Crystal & Space group & Case & experimental value & Method & Remark & Computed E$_g$ [eV] \\
\hline
MgGaF$_5$ & C2/c & - & - & r²SCAN & - & 6.27 \\
FeN3O3Br & P63mc & - & - & HSE06+D3 & - & 2.50 \\
Ca$_2$AuCu$_4$As$_3$ & P$\bar{4}$m2 & +1.2% equibiaxial strain in (001) & - & HSE & - & 0.00 \\
Ba2UNiO6 & Fm-3m & - & - & HSE & - & 3.36 \\
NaAg2AlCl6 & R3 & biaxially strained by +0.8% in the (10-10) plane & - & HSE & - & 4.37 \\
Na$_2$ZnSnSe$_4$ & I$\bar{4}$2m & at p = 1 GPa & - & WC & - & 1.25 \\
Rh$_6$IrPt & P4/mmm & - & - & HSE & - & 0.00 \\
FeCo$_3$B$_2$ & Fmm2 & - & - & SOGGA & - & 0.00 \\
double perovskite La$_2$NiPtO$_6$ & - & ferromagnetic (001) planes stacked antiferromagnetically & - & HSE & - & 3.35 \\
Hf$_3$Pt$_2$NiAl$_3$ & P$\bar{6}$2m & +2.4% [0001] uniaxial strain, lateral dimensions fixed & - & HSEsol & - & 0.00 \\
AgZn$_5$ & Cmmm & uniaxially strained by -2.25% along [010] & - & MS0 & - & 0.00 \\
In$_2$GaAs$_3$ & C2/m & - & - & HSE & - & 0.00 \\
TiNi$_2$Pd & P4/mmm & - & - & HSE & - & 0.00 \\
cubic diamond (carbon) & - & - & band gap 5.45 eV (diamond) & GW (G0W0@PBE) & - & 5.49 \\
Ge3SeTe2 & P3m1 & - & - & DSH & - & 0.62 \\
MgCrCo$_2$B$_4$ & Pmmm & - & - & LDA & - & 0.00 \\
C$_4$H$_{10}$Br$_2$CuN$_{10}$ & P$\bar{1}$ & - & - & HSEsol & - & 2.90 \\
HfZr2Pt4Bi4 & Ama2 & - & - & CAM-B3LYP & - & 3.02 \\
NiS$_2$O$_7$ & P$\bar{1}$ & - & - & HSE & - & 5.59 \\
GaAl$_3$SbAs$_3$ & P3m1 & -1.2% equibiaxial strain in (0001) & - & GGA-PBEsol & doubtful: the gap is so narrow that the bands may be crossed or inverted & 0.06 \\
TiFeNi2 & I4/mmm & - & - & optB86b-vdW & - & 0.00 \\
niobium gallium carbide MAX phase & P6$_3$/mmc & +2.4% [11$\bar{2}$0] uniaxial strain, lateral dimensions fixed & - & HSE & - & 0.00 \\
Cu$_3$Ni$_3$Cd$_2$ & Pmmm & - & - & r²SCAN & - & 0.00 \\
BaRu2SbP & I4mm & - & - & HSE & - & 0.00 \\
C$_4$GeSi$_7$ & P3m1 & - & - & LDA & - & 0.00 \\
SrNiPt$_3$S$_5$O$_3$ & Cm & - & - & HSE & - & 1.28 \\
hcp Ar & P63/mmc & - & Ar (solid): band gap 14.2 eV (between occupied and unoccupied single-particle bands) & HISS & - & 11.08 \\
HgPbSe$_2$ & P$\bar{4}$m2 & - & - & r²SCAN50 & - & 3.09 \\
L12 HfIr$_3$ & - & at p = 2 GPa & - & HISS+SOC & - & 0.00 \\
Zn$_5$SeTe$_4$ & Cm & - & - & HSE & - & 2.12 \\
Mg$_3$SnSi$_2$O$_8$ & C2/m & +1% equibiaxial strain in (100) & - & mTASK & - & 3.69 \\
MgIn2O4 & Cmce & on the lattice of MgLa2O4 & - & vdW-DF2 & - & 0.00 \\